DFT results

[HSE03] ZrSnS2TeSe, sheet (remark: doubtful: the step to a band edge, which was taken from another method's bands, may not hold here): work function = 5.51 eV
[DFT-PBE] hexagonal TaSi₂, (0001) facet, 11.0 Å slab: work function = 4.20 eV; vs experimental value: TaSi2 (P6222): work function = 4.71 eV (298 K)
[revPBE] CuSn4 (Ccce), (110) surface, 8.3 Å film: work function = 3.86 eV
[DFT-PBEsol] NbCrGe (P-62m), (10-10) surface, 5.8 Å film (remark: doubtful): work function = 4.43 eV
[DFT-PBEsol] LaFe₂Ge₂ (I4/mmm), (100) facet, 10.2 Å slab (remark: doubtful): work function = 4.07 eV
[DFT (LDA)] VNbN2 (Cmc21), (110) surface, 7.9 Å film: work function = 3.23 eV
[DFT-r2SCAN] WS₂, two-dimensional structure: work function = 5.90 eV
[AM05] Pt₂GeSi (Pmc2₁), (010) facet, 18.1 Å slab: work function = 4.59 eV